Simulation summary

Si-terminated fluorite NiSi2(111) under a thin melt-quenched TiN layer (coverage 44 atoms/nm², average of 2 configurations, as-cut spacing of 0.78 Å between the top substrate layer and the next (Ni) layer, 151 Å² surface cell) was studied in r2SCAN (remark: a learned potential made the layer), where its mean Ni-Ti bond length between added atoms and the substrate equals 2.85 Å, its mean Si-N bond length between added atoms and the substrate equals 1.80 Å and its mean Si-Ti bond length between added atoms and the substrate equals 2.73 Å.